Calculated properties

formula & symmetry & system & theory & result \\
\hline
orthorhombic Sc₄GeS₃ & Cmmm & spin-orbit: if heavy & r²SCAN & ρph(300 K) along the best-conducting direction (r2SCAN, SOC-corrected where applicable) 20.61 μΩ cm; ratio of worst-direction to best-direction resistivity in r2SCAN, after any SOC correction 1.17; phonon contribution to the electrical resistivity at 77 K (Ziman formula) 2.50 μΩ cm; relative increase in electron-phonon resistivity with temperature at 300 K in r²SCAN (spin-orbit correction included, if any) 0.383 % per K; electron Drude lifetime τD at T = 300 K from r2SCAN, with spin–orbit correction if any 10.2 fs; bare plasma frequency from the r2SCAN functional, after any correction for spin-orbit effects 4.62 eV \\
orthorhombic Zr₄GaGe₇ & Pmm2 & spin-orbit: if heavy & r²SCAN & ρph(300 K) along the best-conducting direction (r2SCAN, SOC-corrected where applicable) 19.39 μΩ cm; ratio of worst-direction to best-direction resistivity in r2SCAN, after any SOC correction 3.56; Ziman resistivity ρe-ph at T = 77 K (r²SCAN plus SOC correction, if any) 3.67 μΩ cm; temperature coefficient of the phonon-limited resistivity at 300 K 0.371 % per K; electron Drude lifetime τD at T = 300 K from r2SCAN, with spin–orbit correction if any 18.2 fs; bare plasma frequency from the r2SCAN functional, after any correction for spin-orbit effects 3.10 eV \\
cubic Nb₃Mo & Fm3̄m & - & r²SCAN & ρph(300 K) along the best-conducting direction (r2SCAN, SOC-corrected where applicable) 11.61 μΩ cm \\
orthorhombic Zr₃BN & Cmcm & - & r²SCAN & ρph(300 K) along the best-conducting direction (r2SCAN, SOC-corrected where applicable) 49.37 μΩ cm \\
rhombohedral Cu₄Zn₃Ga₂ & R3̄m & - & r²SCAN & ρph(300 K) along the best-conducting direction (r2SCAN, SOC-corrected where applicable) 6.53 μΩ cm \\
rhombohedral CaLaC & R3m & spin-orbit: if heavy & r²SCAN & ρph(300 K) along the best-conducting direction (r2SCAN, SOC-corrected where applicable) 16.90 μΩ cm; ratio of worst-direction to best-direction resistivity in r2SCAN, after any SOC correction 15.55; phonon contribution to the electrical resistivity at 77 K (Ziman formula) 2.88 μΩ cm; relative increase in electron-phonon resistivity with temperature at 300 K in r²SCAN (spin-orbit correction included, if any) 0.403 % per K; electron Drude lifetime τD at T = 300 K from r2SCAN, with spin–orbit correction if any 34.9 fs; bare plasma frequency from the r2SCAN functional, after any correction for spin-orbit effects 2.39 eV \\
orthorhombic Zr₃ZnN & Cmcm & - & r²SCAN & ρph(300 K) along the best-conducting direction (r2SCAN, SOC-corrected where applicable) 29.35 μΩ cm \\
trigonal Ag₈Al & P3̄1m & spin-orbit: if heavy & r²SCAN & ρph(300 K) along the best-conducting direction (r2SCAN, SOC-corrected where applicable) 3.93 μΩ cm; ratio of worst-direction to best-direction resistivity in r2SCAN, after any SOC correction 1.19; Ziman resistivity ρe-ph at T = 77 K (r²SCAN plus SOC correction, if any) 0.81 μΩ cm; relative increase in electron-phonon resistivity with temperature at 300 K in r²SCAN (spin-orbit correction included, if any) 0.352 % per K; electron Drude lifetime τD at T = 300 K from r2SCAN, with spin–orbit correction if any 18.1 fs; bare plasma frequency from the r2SCAN functional, after any correction for spin-orbit effects 7.82 eV \\
hexagonal YNiIn & P6̄2m & - & r²SCAN & ρph(300 K) along the best-conducting direction (r2SCAN, SOC-corrected where applicable) 27.75 μΩ cm \\
orthorhombic HoRu₂SiC & Cmcm & - & r²SCAN & ρph(300 K) along the best-conducting direction (r2SCAN, SOC-corrected where applicable) 30.20 μΩ cm \\
rhombohedral Sc₄ZnGa₃ & R3̄m & - & r²SCAN & ρph(300 K) along the best-conducting direction (r2SCAN, SOC-corrected where applicable) 19.61 μΩ cm \\
Sc2InO & Cmcm & - & r²SCAN & ρph(300 K) along the best-conducting direction (r2SCAN, SOC-corrected where applicable) 28.46 μΩ cm \\